Simulation summary

r2SCAN+rVV10 predicts that Ag$_{13}$Ge$_{19}$Sb$_{38}$Te$_{30}$ glass (at.%) (remark: a learned potential made the glass) has a mass density ρ$_m$ of 6.28 g/cm³. r2SCAN+rVV10 gives Ga$_7$Te$_{75}$Se$_{18}$ glass (at.%) (remark: a learned potential made the glass) a dens. of 5.495 g/cm³, a modulus of elasticity in tension of 19.083 GPa, a ⟨CN⟩ of 2.353, a mean bond distance of 2.718 Å and a formation energy relative to the pure elements of 0.004 eV atom⁻¹. r2SCAN+rVV10 predicts that Al$_2$O$_3$–TiO$_2$–SrO glass (48.1 mol% Al$_2$O$_3$, 28.1 mol% TiO$_2$, 23.7 mol% SrO) (remark: a learned potential made the glass) has a mass density ρ$_m$ of 3.50 g/cm³. a learned potential gives Ge$_{23}$Sb$_{18}$Te$_{59}$ glass (at.%) a dens. of 5.767 g/cm³, a number density n of 30.489 atoms/nm³ and a ⟨r⟩ of 3.096. a learned potential predicts that amorphous Ge29Ga8As7S31.9Te24.1 has a dens. of 4.267 g/cm³, a number density n of 35.279 atoms/nm³ and a ⟨r⟩ of 2.877. a learned potential predicts that Y$_2$O$_3$–SiO$_2$–MgO glass (29 mol% Y$_2$O$_3$, 55.5 mol% SiO$_2$, 15.5 mol% MgO) has a dens. of 3.851 g/cm³, a number density n of 75.573 atoms/nm³ and an average cation coordination number of 5.323. r2SCAN+rVV10 gives Al$_{0.49}$B$_{0.39}$Si$_{0.12}$O$_{0.86}$N$_{0.46}$ glass (remark: a learned potential made the glass) a dens. of 2.763 g/cm³, a modulus of elasticity in tension of 149.351 GPa, an average cation coordination number of 3.824, a mean bond distance of 1.691 Å and a formation energy relative to the pure elements of -2.241 eV atom⁻¹. r2SCAN+rVV10 gives amorphous Si66Al34 oxide (remark: a learned potential made the glass) a mass density ρ$_m$ of 2.38 g/cm³. r2SCAN+rVV10 gives Nb$_2$O$_5$–TeO$_2$ glass (5.8 mol% Nb$_2$O$_5$, 94.2 mol% TeO$_2$) (remark: a learned potential made the glass) a mass density ρ$_m$ of 5.44 g/cm³. a learned potential gives SiO$_2$–Ta$_2$O$_5$–Sc$_2$O$_3$ glass (79.5 mol% SiO$_2$, 14.5 mol% Ta$_2$O$_5$, 6 mol% Sc$_2$O$_3$) a dens. of 3.496 g/cm³, a number density n of 64.954 atoms/nm³ and an average cation coordination number of 4.418. r2SCAN+rVV10 predicts that In$_2$O$_3$–Al$_2$O$_3$–SnO$_2$ glass (40.7 mol% In$_2$O$_3$, 22 mol% Al$_2$O$_3$, 37.4 mol% SnO$_2$) (remark: a learned potential made the glass) has a mass density ρ$_m$ of 5.99 g/cm³. r2SCAN+rVV10 predicts that amorphous Zn53Sn30Si17 oxide (remark: a learned potential made the glass) has a mass density ρ$_m$ of 5.45 g/cm³.